- trigonal In₂SnSTe₂ in No. 156: r2SCAN+SOC (remark: doubtful: it includes the strain energy of another functional's geometry) enthalpy of formation -0.4 eV/atom
- orthorhombic Cr₆FeCoB₄ in No. 38, (001)-plane biaxial strain: +1.6%: DFT-r2SCAN volume 9 Å³ per atom
- monoclinic Li₂Sn₃SiTe₆ in No. 12: DFT-PBEsol volume 27 Å³ per atom
- LiNbCoAl in P-43m: DFT (LDA) (remark: doubtful: it includes the strain energy of another functional's geometry) enthalpy of formation -0.2 eV/atom